Calculated properties

OH-terminated hexagonal La₂O₃(0001) at a coverage of 10.0 OH nm⁻², MoOCl4 adsorbed, slab cell with a surface area of 1.20 nm²; r2SCAN+rVV10 (remark: includes a surface proton's move; the adsorbed molecule has a nearly broken bond; the slab has a lower form; the surface has many forms, and lower ones may exist); change in the cell's dipole moment on adsorption (positive if its positive end points outward): -1.38 e Å; zero-point correction to the adsorption energy: 0.07 eV